α-cristobalite SiO<sub>2</sub>(101) with a single-silanol density of 4.9 nm⁻², band of the O-H stretch of OH bonded to Si (the lower in wavenumber of 2 such; one mode per cell) at the reacting site after the step Y-O-H* + HfCl4 → Y-O-HfCl3* + HCl (earlier: YCp3 binds at O-H and loses Cp as CpH, then H2O replaces the grafted group's Cp with OH, releasing CpH (twice)), cell area 1.6 nm² / rev-vdW-DF2 (remark: not checked against measurements; one OH had gained or lost an atom beforehand, which the equation doesn't show; the product may have lower forms) / IR intensity per cell with the field normal to the surface 6.1 km/mol